crystal  system  theory  remark  result
zircon-type HfSiO4  Ni_{Hf}, charge 0, spin 1, about C1 symmetry, nucleus: Ni with 6 O at 2.02 to 2.21 Å, part of the defect and with the most spin  HSE  not checked against measurements  quadrupole coupling eQVzz/h of ⁶¹Ni 8.66 MHz; field-gradient asymmetry η 0.85
zinc-blende BN  Ni_{B}, charge +1, spin 1, about Cs symmetry, nucleus: Ni with 4 N at 1.77 Å, part of the defect and with the most spin  r2SCAN on HSE06 geometries  not checked against measurements  quadrupole coupling eQVzz/h of ⁶¹Ni 46.1 MHz